Computed values

Ir3 Si1 (space group I4/mcm), Ru_Si, on 1 of 8 sublattice sites by GGA-PBEsol => DOS within ~0.4 eV of EF 0.626 states/eV per atom, spin polarisation in the vicinity of the Fermi level -0.95 %, cell spin magnetic moment 0.498 μB, largest local spin magnetic moment μ_spin 0.283 μB
Mo5 Nb1 (space group C2/m), Hf_Nb, on 1 of 6 sublattice sites by r2SCAN+SOC => DOS within ~0.4 eV of EF 0.547 states/eV per atom
La4 O4 Pb3 Sn1 (space group I4mm) by GGA-PBEsol (remark: doubtful) => DOS within ~0.4 eV of EF 0.271 states/eV per atom
Ge1 Sc6 Te5 (space group C2/m) by MS0 => DOS within ~0.4 eV of EF 0.520 states/eV per atom
Ga12 Lu4 Ni1 (space group Im-3m) by HSE (remark: doubtful) => DOS within ~0.4 eV of EF 0.181 states/eV per atom
Ag1 Au3 La2 (space group Fmmm) by HSE => DOS within ~0.4 eV of EF 0.634 states/eV per atom
Fe13 Ge3 (space group Pm-3m), Cu_Ge, on 1 of 6 sublattice sites by r²SCAN => DOS within ~0.4 eV of EF 0.614 states/eV per atom, spin polarisation in the vicinity of the Fermi level -42.42 %, cell spin magnetic moment 67.57 μB, largest local spin magnetic moment μ_spin 2.856 μB
Cr3 V1 (space group P4/mmm), neutral Va_Cr (next to 8 Cr), 32-atom supercell by GGA-PBEsol => DOS within ~0.4 eV of EF 0.793 states/eV per atom
Ba5 La3 S8 (space group R-3m) by SG4 => DOS within ~0.4 eV of EF 0.353 states/eV per atom
Ag2 La1 Y1 (space group Fm-3m), Pt_Ag, on 1 of 16 sublattice sites by vdW-DF => DOS within ~0.4 eV of EF 0.941 states/eV per atom
Co2 Fe3 Pd1 (space group P4/mmm), Pt_Fe (site 3 of 3), x_Pt = 8.33% by GGA-PBEsol => DOS within ~0.4 eV of EF 0.872 states/eV per atom, spin polarisation in the vicinity of the Fermi level -54.09 %, cell spin magnetic moment 45.52 μB, largest local spin magnetic moment μ_spin 2.845 μB
Ge1 Pd1 Ti1 (space group P-62m), Sb_Pd, x_Sb = 11.1% by r²SCAN => DOS within ~0.4 eV of EF 0.649 states/eV per atom
Ge1 Nb1 Pt1 (space group P-6m2), neutral Pt_Ge, 36-atom supercell by HISS => DOS within ~0.4 eV of EF 0.420 states/eV per atom
Mo2 Ta5 (space group R-3m), Zr_Ta (next to 4 Mo and 10 Ta), x_Zr = 2.5% by r2SCAN+SOC => DOS within ~0.4 eV of EF 0.906 states/eV per atom
Al2 Co1 Fe1 (space group P4/mmm), Ir_Co, on 1 of 8 sublattice sites by r²SCAN (remark: doubtful) => DOS within ~0.4 eV of EF 0.511 states/eV per atom, spin polarisation in the vicinity of the Fermi level -55.57 %, cell spin magnetic moment 5.529 μB, largest local spin magnetic moment μ_spin 1.389 μB
Ge3Si7C2 (space group P3m1), neutral C interstitial, 36-atom cell by GGA-PBEsol (remark: doubtful: the cells may differ in a second way, such as a distortion that only some of them made, so their differences needn't come from the stated change) => DOS within ~0.4 eV of EF 0.159 states/eV per atom
9R-BaRuO3 (space group R-3m), Cd substituting for Ru (site 2 of 2), 1 in 6 by r²SCAN => DOS within ~0.4 eV of EF 0.602 states/eV per atom
Ge1 Hf2 Si7 Ti2 (space group C2), As_Ge, on 1 of 4 sublattice sites by vdW-DF3-opt2 => DOS within ~0.4 eV of EF 0.327 states/eV per atom
titanium monosulfide (space group P-6m2), Br_S, on 1 of 18 sublattice sites by HSE => DOS within ~0.4 eV of EF 0.185 states/eV per atom
C1 Ga2 N1 Ti4 (space group P-3m1) by HSE => DOS within ~0.4 eV of EF 0.298 states/eV per atom
Ir1 La1 Zn1 (space group Pnma) by GGA-PBEsol => DOS within ~0.4 eV of EF 0.509 states/eV per atom
HfCu2Al (space group P63/mmc), neutral Al-on-Hf antisite, 32-atom cell by LDA => DOS within ~0.4 eV of EF 0.393 states/eV per atom
Ca1 Ga6 Ni3 Pd1 (space group Amm2) by HSE => DOS within ~0.4 eV of EF 0.309 states/eV per atom, ΔE_mix vs. P-6m2 CaPd4Ga6 and P-6m2 CaNi4Ga6 -1.242 meV atom⁻¹
Ni5 Pd1 Se8 (space group I-4m2) by r²SCAN => DOS within ~0.4 eV of EF 0.572 states/eV per atom
NiCu2Al2 (space group R3m), Sn substituting for Al (next to 6 Al and 6 Cu), 1 in 14 by LDA => DOS within ~0.4 eV of EF 0.485 states/eV per atom
Rh2Zn (space group I4/mmm), In substituting for Zn, 1 in 9 by LDA (VWN) => DOS within ~0.4 eV of EF 1.143 states/eV per atom
Ba2 Pd4 Sb3 Sn1 (space group C222) by r2SCAN+rVV10 => DOS within ~0.4 eV of EF 0.493 states/eV per atom
Co1 Ge2 Ni3 Si2 (space group Amm2), neutral v_Si (10-fold site), 32-atom supercell by GAM => DOS within ~0.4 eV of EF 0.465 states/eV per atom
As1 Ga2 P1 (space group P-1) by HSE => DOS within ~0.4 eV of EF 0.303 states/eV per atom
Ge3 Sc5 (space group P6_3/mcm), Ru_Ge, on 1 of 12 sublattice sites by GGA-PBEsol => DOS within ~0.4 eV of EF 0.689 states/eV per atom
Co5 Ni6 Pt3 (space group P3m1), Zn_Ni (site 1 of 6), x_Zn = 16.7% by HSE (remark: doubtful: the cell isn't fully relaxed) => DOS within ~0.4 eV of EF 0.408 states/eV per atom, spin polarisation in the vicinity of the Fermi level -35.81 %, cell spin magnetic moment 15.2 μB, largest local spin magnetic moment μ_spin 2.293 μB
delafossite PdCoO2 (space group R-3m) by r2SCAN+rVV10 => DOS within ~0.4 eV of EF 0.174 states/eV per atom